According to PBEsol, MgZn2O3 (P3m1, No. 156) (external pressure of 4 GPa) has a lowest optical phonon at the zone centre (negative if imaginary) of 79.55 cm⁻¹. At the CHGNet 0.3.0 (machine-learned potential) level, ZrTaC2 (R-3m, No. 166) ([1-100]–[0001] shear strain: +1.5%) shows an energy relative to the unstrained cell of 0.617 meV/atom and a shear stress of 1.147 GPa. According to PBEsol, ordered In0.4Al0.6N (R-3m, No. 166) has a density of 6.325 g/cm³, a mean distance to the nearest neighbour of 2.129 Å, a lattice constant a of 3.031 Å, a lattice constant c of 37.66 Å and a mean distance from the Al site to its 6 nearest neighbours of 2.088 Å. According to GW (G₀W₀@PBE), ordered In0.5Ga0.5P (P3m1, No. 156) has a theoretical band gap of 1.27 eV. In the lab, In0.5Ga0.5P (phase not stated) shows a band gap of 1.8 eV. At the PBEsol level, HfVO4 (P2_1/c, No. 14) shows a formation energy of -2.98 eV/atom. According to PBE0@PBE, zinc tantalate (P4_2/mnm, No. 136) ([110] axis strained uniaxially by -2.4%) has a theoretical smallest direct gap of 5.339 eV. In experiments on unstrained ZnTa2O6 (Pbcn), the band gap is 4.36 eV. According to GFN1-xTB (tight binding), SnSi2 (I-4m2) (+1.6% biaxial strain in the (110) plane) (remark: without LO-TO splitting) has a highest zone-center phonon of 431 cm-1. According to rev-vdW-DF2, ScGe2SbTe5 (P3m1, No. 156) has an electron effective mass of 0.38 m_e.